[harmonic transition-state theory on optB88-vdW//rev-vdW-DF2] elementary step SiOH* + * → OH* + Si* on Ru(0001) (remark: the same calculation in rev-vdW-DF2 missed its lab check on barriers): log10 of the forward rate constant in s⁻¹ (200 °C) = -2.6, log10 of the forward rate constant in s⁻¹ (300 °C) = -0.1, log10 of the forward rate constant in s⁻¹ (400 °C) = 1.7, log10 of the backward rate constant in s⁻¹ (300 °C, per site at unit coverages) = 8.0